Calculated properties

Compound	Symmetry	Method	Remark	DOS near E$_{F}$ (about ±0.2 eV) [states/eV per atom]	Near-E$_{F}$ spin polarization [%]	Highest spin moment of any atom [Bohr magnetons]
Fe$_{2}$Al$_{3}$	P-3m1	LDA (VWN)	not the ground state	0.860	-49.45	1.649